Computed values

Calculations on Lu5Si3 (space group P63/mcm) with vdW-DF yield an average DOS within approximately ±0.4 eV of the Fermi level of 0.528 states/eV per atom. When undoped GaF3 (rhombohedral, R-3c) is measured, the band gap is 9.6 eV. With r²SCAN, we obtain for the neutral point defect V_F (site 2 of 4) in GaF3 (space group Cmcm) (24-atom cell) a calculated largest spacing between adjacent energy levels near the Fermi level of 4.100 eV and a calculated electronic gap between occupied and empty levels of 0.520 eV. With r²SCAN, we obtain for the point defect N_O (site 3 of 3) in Na3InP2O8 (space group C2/m) (1 in 24) a total magnetic moment per cell of 1 Bohr magnetons and a maximum spin magnetic moment on a single atom of 0.557 Bohr magnetons. Calculations on Sc3Bi2Se (space group C2/m) with HISS yield an average DOS within approximately ±0.4 eV of the Fermi level of 0.326 states/eV per atom. With MGGAC, we obtain for the point defect Rh_Co (16-fold site) in HfCo5 (space group F-43m) (1 in 20) an average DOS within approximately ±0.4 eV of the Fermi level of 0.894 states/eV per atom, a DOS spin polarization near EF of -56.83 %, a total magnetic moment per cell of 29.75 Bohr magnetons and a maximum spin magnetic moment on a single atom of 1.886 Bohr magnetons. Calculations on the (0001) face of Mn3C2 (space group R-3c) (8.8 Å film) with DFT-LDA yield an average DOS within approximately ±0.2 eV of the Fermi level of 0.919 states/eV per atom, a DOS spin polarization near EF of -21.42 % and a maximum spin magnetic moment on a single atom of 2.150 Bohr magnetons. Calculations on a neutral Sm vacancy in SmTl (space group Pm-3m) (32-atom cell, Sm-rich) with GGA-PBEsol yield a formation energy of 1.69 eV. Calculations on CsPbI2Br (space group Cmc21) with GGA-PBEsol yield a Hill-averaged shear modulus GH of 6.71 GPa, an E_VRH of 17.63 GPa, an energy relative to the composition-weighted average of CsPbI3 and CsPbBr3 in their Cmcm forms of 7.466 meV/atom, a Poisson's ratio from the Hill-averaged bulk and shear moduli of 0.314, a longitudinal acoustic velocity (polycrystalline average) of 2.144 km/s and an isotropic aggregate VS of 1.118 km/s. Calculations on the neutral point defect Zn_Sr (7-fold site) in Sr3Zn3Al (space group P-1) (28-atom cell, from the pure elements) with r²SCAN+D4 yield a formation energy of 0.86 eV. With PET-OMAD-S (machine-learned potential), we obtain for the point defect Al_Si (site 4 of 7) in SnSi7 (space group Pmm2) (1 in 28) a ΔE_sub of 0.45 eV. Calculations on RbKPtTe2 (space group Imm2) with HISS yield a θD^el of 141.4 K. With HSE, we obtain for LaScO3 (space group R-3) a Hill-averaged shear modulus GH of 50.88 GPa, an E_VRH of 136.1 GPa, an elastic constant C11 of 239.5 GPa, an elastic constant C12 of 128.2 GPa, an elastic constant C13 of 91.67 GPa and an elastic constant C33 of 178.8 GPa. Calculations on La2Cr2CSi2 (space group I4/mmm) with r²SCAN yield an average DOS within approximately ±0.2 eV of the Fermi level of 0.698 states/eV per atom. With HSE, we obtain for the point defect Ru_Rh (11-fold site) in ScRh6P4 (space group P-6) (1 in 18) a ΔE_sub of 0.23 eV. With r²SCAN, we obtain for K2V2HF3Cl4 (space group Fmmm) a calculated electronic band gap of 0.00 eV. With HSE, we obtain for the point defect Bi_Ti in Mg2TiO4 (space group Pbam) (1 in 4) a calculated electronic gap between occupied and empty levels of 0.000 eV.